Calculated properties

| compound | symmetry | method | remark | result |
|---|---|---|---|---|
| Y6AlGaCN | F-43m, no. 216 | HSE06 | - | ΔEf -0.85 eV atom⁻¹ |
| Li-V-Os-Sn compound LiVOsSn | F-43m, no. 216 | PET-MAD-S 1.6 (machine-learned potential) | without LO-TO splitting | ω_max(Γ) 400 1/cm |
| Sr4PbSe5 (strontium lead selenide) | I4/m, no. 87 | MACE-MPA-0 (machine-learned potential) | without LO-TO splitting | ω_max(Γ) 135 1/cm |
| Y6LuScO2 (yttrium lutetium scandium oxide) | Fm-3m, no. 225 | GGA-PBEsol | - | ΔEf -1.17 eV atom⁻¹ |